DFT results

Within r2SCAN, the N_O defect in a-In-Zn-O (In/Zn = 1/5) (charge -1, as a nitride ion, with N bonded to Zn at 1.87 Å, Zn at 1.87 Å, Zn at 1.88 Å, In at 2.19 Å) (remark: a learned potential made the glass) is found to have a highest harmonic LVM wavenumber of the defect in a rigid host of 700 cm⁻¹ and a Bader charge on that N atom of -1.50 e.

Within r2SCAN, F at an interstitial site in amorphous In-Zn oxide (In:Zn = 1:3 at. ratio) (charge -1, as a fluoride ion, with F bonded to Zn at 2.09 Å, Zn at 2.10 Å, Zn at 2.21 Å) (remark: a learned potential made the glass) is found to have a highest harmonic LVM wavenumber of the defect in a rigid host of 320 cm⁻¹ and a Bader charge on that F atom of -0.81 e.

Within r2SCAN, the F_O defect in a-In-Ga-O (In/Ga = 3/1) (charge -1, as a fluoride ion, with two electrons trapped near it, with F bonded to Ga at 1.98 Å, Ga at 2.21 Å, In at 2.24 Å) (remark: a learned potential made the glass; in a larger cell the conduction band may take its electrons) is found to have a highest harmonic LVM wavenumber of the defect in a rigid host of 367 cm⁻¹ and a Bader charge on that F atom of -0.80 e.

Within r2SCAN, Cl interstitial in amorphous InGaZnO4 (cooling rate 3 K/ps) (charge -1, as a chloride ion, with Cl bonded to Ga at 2.47 Å, In at 2.55 Å, Zn at 2.75 Å) (remark: a learned potential made the glass) is found to have a highest harmonic LVM wavenumber of the defect in a rigid host of 261 cm⁻¹ and a Bader charge on that Cl atom of -0.67 e.